Calculated properties

aqueous-phase equilibrium with reactants [Ag(C3H4N2)(H2O)2]⁺ + C3H4N2 and products [Ag(C3H4N2)2]⁺ + 2 H2O, ligand, in any protonation state: imidazole
functional: ωB97M-V/SMD//B3LYP-D4 with no outer waters
remark: this method missed its lab check; the method's mean absolute error on like measurements is 9.3 log units
common logarithm of the equilibrium binding constant at 25 °C: 6.4
ΔG°_rxn(25 °C): -36.3 kJ/mol

the aqueous equilibrium [Cu(H2O)4]⁺ + C6H18N4 ⇌ [Cu(C6H18N4)]⁺ + 4 H2O, ligand, in any protonation state: triethylenetetramine
functional: ωB97M-V/C-PCM//B3LYP-D4 with no outer waters
remark: the same calculation in ωB97M-V/SMD missed its lab check
common logarithm of the equilibrium binding constant at 25 °C: 26.5